compound; symmetry; case; method; remark; ballistic conductance per width G/W at -0.2 eV relative to the Fermi level [G₀/nm]; ballistic conductance per width G/W at -0.1 eV relative to the Fermi level [G₀/nm]; ballistic conductance per width G/W at +0.1 eV relative to the Fermi level [G₀/nm]; ballistic conductance per width G/W at +0.2 eV relative to the Fermi level [G₀/nm]
titanium aluminide; P4/mmm; suspended (111)-oriented film, 0.46 nm in thickness,, hkl and uvw in the 4-atom cell basis, number of atomic layers = 2, temperature 300 K, transport direction [11-2]; RPBE on rescaled r2SCAN geometries; "not checked against measurements; a lower magnetic state may have been missed"; 3.26; 3.83; 4.27; 4.38